{"compound": "monoclinic ordered Hf₀.₅Ti₀.₅Nb₂", "space_group": "C2/m, No. 12", "system": "2 + 2 superlattice", "method": "PET-OMat-S (machine-learned potential)", "remark": "doubtful: this method may have relaxed the cell to another structure than the given one", "volume [Å³/atom]": 18.8}
{"compound": "tetragonal magnesium gallium selenide", "space_group": "P-42m, No. 111", "method": "HSE", "density [g/cm³]": 4.469, "mean distance to the nearest neighbour [Å]": 2.451, "lattice constant a [Å]": 5.487, "lattice constant c [Å]": 5.920, "mean distance from Ga to its 4 nearest neighbours [Å]": 2.431}
{"compound": "rhombohedral WPd₂Au", "space_group": "R-3m, No. 166", "method": "r²SCAN", "density of states within about 0.4 eV of the Fermi level [states/eV per atom]": 0.700}
{"compound": "orthorhombic ordered CuAl₀.₅Ga₀.₅S₂", "space_group": "P222₁, No. 17", "system": "2 + 2 superlattice", "method": "GGA-PBEsol", "median energy of the optical transitions [eV]": 5.378}
{"compound": "rhombohedral Er₂SbSe", "space_group": "R-3m, No. 166", "method": "SevenNet-0 (machine-learned potential)", "volume [Å³/atom]": 26.2}
{"compound": "full-Heusler Sr₂AuBi", "method": "GGA-PBEsol", "energy of formation [eV/atom]": -0.84}
{"compound": "orthorhombic La₄Pd₄CuAg", "space_group": "Pmmm, No. 47", "system": "1 + 1 superlattice", "method": "GGA-PBEsol", "volume [Å³/atom]": 23.0}
{"compound": "rhombohedral SrLaNO", "space_group": "R3m, No. 160", "method": "GGA-PBEsol", "mean electron mass [m_e]": 0.61}
{"compound": "tetragonal PdPtNi₂Ge₂", "space_group": "P4mm, No. 99", "system": "1 + 1 superlattice", "method": "PET-OMat-S (machine-learned potential)", "volume [Å³/atom]": 13.9}
{"compound": "Pd2AlGa", "space_group": "P4/mmm", "system": "3 + 3 superlattice", "method": "PET-OMat-S (machine-learned potential)", "shear modulus (Hill average) [GPa]": 36.80, "Young's modulus (Hill average) [GPa]": 101.3, "Poisson's ratio (Hill average)": 0.376, "longitudinal speed of sound in a polycrystal [km/s]": 4.627, "transverse speed of sound in a polycrystal [km/s]": 2.062, "elastic Debye temperature [K]": 281.8}
{"compound": "TaNbCSe₂", "system": "free-standing 2D crystal, two layers, turned 180°, Se over Nb", "method": "r²SCAN+D3(BJ)", "remark": "doubtful", "work function [eV]": 5.14}
{"compound": "Ag2SnAsP", "space_group": "P2/m", "system": "1 + 1 superlattice", "method": "DFT-LDA", "calculated band gap [eV]": 0.00}